Calculated properties

r²SCAN gives Ti4Sn2C3 in P-3m1 an energy of formation of -0.73 eV/atom. r²SCAN gives GaNiLuGe2 in Cmmm a net moment of 0.00 μB/atom. r2SCAN+rVV10, averaged at 300 K gives InBeF5 in Pnma a mean hole mass of 8.30 mₑ. PBE gives the (110) WV surface in P4/nmm a surface energy of 2.89 J/m2. r²SCAN predicts that RhGe2 in Cmce has an energy of formation of -0.31 eV/atom. r²SCAN predicts that ThAs3N in P21/m has an energy of formation of -0.84 eV/atom. HSE06 predicts that ZnAg2Cl4 in Fddd has a calculated band gap of 3.55 eV. r²SCAN predicts that RhTi2Mg in P4/nmm has a volume of 17.2 Å³/atom. DD-RSH-CAM, with the vacuum from r2SCAN+rVV10 predicts that the (010) VPbO3Cl surface in Pca2_1 has an ionisation energy by DD-RSH-CAM of 8.25 eV and an electron affinity by DD-RSH-CAM of 4.94 eV. VASP (PBEsol with hybrid band edges) gives ZnTe co-doped with 10^17 cm⁻³ P and 10^17.5 cm⁻³ S and grown at 900 °C with an anion share of 0.1 (remark: in holes, at the solubility limit) a log10 of the doping limit per cm³ of 19.24. GW (G0W0 from r2SCAN) predicts that NiLi2O3 in C2/m has a calculated band gap of 2.46 eV. B3LYP-D3(BJ) gives B(SCC(F)(F)F)3 (process temp. 450 deg C) a reaction energy on oxide of -0.68 eV. Our DFT code (r2SCAN) gives Si-containing Ge(001) at −3% strain in equilibrium with a reservoir of Bi at Δμ = −0.52 eV a surface energy of 0.922 J/m², a mean surface stress of -0.793 N/m, a distance to a phase boundary of 0.13 eV and a segregation energy of 0.0970 eV. r²SCAN predicts that CaLiSb in Pnma has an energy of formation of -1.11 eV/atom. r²SCAN predicts that PbPt4P6 in C2/c has a volume of 17.2 Å³/atom. r2SCAN+rVV10 gives CdCa3S4 in Pm-3m a density of 3.38 g/cm³, an energy above competing phases of 29 meV/atom and a cohesive energy of 4.57 eV/atom.